A zinc substitutional on magnesium in VMg₂Br₆ (space group P3̄1m) (1 in 6) was studied in DFT (r2SCAN), where its net magnetic moment of the simulation cell (spin only) equals 9 μ_B and its maximum site-projected spin moment equals 2.668 μ_B. Within DFT-LDA, a (100)-oriented Ni₂YSi₂ surface (space group I4/mmm) (6.0 Å film) is found to have a computed Eg of 0.0 eV. ordered Sn₀.₅Ge₀.₅F₂ (space group C222₁) was studied in DFT (PBEsol), where its mh* (harmonic average over directions) equals 1.742 m_e and its mixing enthalpy with respect to P41212 SnF₂ and P41212 GeF₂ equals -1.109 meV per atom. A neutral Zn vacancy (site 1 of 3) in Zn3CdSn2O8 (space group Pm) (28-atom cell, from the pure elements) was studied in rev-vdW-DF2 (remark: doubtful: it includes the strain energy of another functional's geometry), where its E_f equals 4.8 eV. ordered ZnSe₀.₂₅Te₀.₇₅ (space group Amm2) was studied in DFT (PBEsol), where its incompressibility equals 53 GPa. Within r2SCAN+D3(BJ), the neutral zirconium vacancy (next to 6 Se) in Zr₃S₂Se₄ (space group P3̄m1) (36-atom cell, from the pure elements) is found to have an E_f of 8.3 eV. Within DFT (PBE), a (112̄0)-oriented ordered AlP₀.₅As₀.₅ surface (space group R3m) (6.0 Å film) is found to have an ionisation energy of 5.4 eV. Within DFT (PBEsol), the neutral boron vacancy (site 2 of 4) in CrWB₈ (space group C2/m) (30-atom cell) is found to have an average displacement of first-nearest-neighbor atoms away from the defect site of -0.042 Å and a largest displacement of a host atom of 0.086 Å. Within DFT (r2SCAN), WAl5 (space group P6322) is found to have a density of states N(E) averaged over approximately EF ± 0.4 eV of 0.177 states/eV per atom. A neutral As interstitial in CuPt-ordered Ga2PAs (space group R3m) (28-atom cell) was studied in DFT (PBEsol), where its computed energy of the lowest unoccupied state relative to the highest occupied state equals 0.000 eV. The (010) surface of HfTaCrN3 (space group Imm2) (6.5 Å film) was studied in DFT (PBEsol), where its computed Eg equals 0.0 eV. Within DFT (r2SCAN), a (100)-oriented Hf₂CSi surface (space group Imm2) (4.6 Å film) is found to have a density of states N(E) averaged over approximately EF ± 0.2 eV of 0.647 states/eV per atom.